Simulation summary

- reaction RuCl2(CO)3* + AlH3* → RuCl(CO)3* + AlH3Cl* on the Al/Ru-terminated RuAl(110) surface: rev-vdW-DF2 (remark: this method puts whole depositions too far uphill) reaction energy for separately adsorbed reactants and products -0.42 eV
- dissociation step *CH3CH(CH3)NCC → *CH3CH(CH3)N + *C2 on the (110) facet of CoSi2 terminated by both Co and Si: optB88-vdW//rev-vdW-DF2 (remark: the same calculation in rev-vdW-DF2 missed its lab check) activation energy from the adsorbed reactant 0.61 eV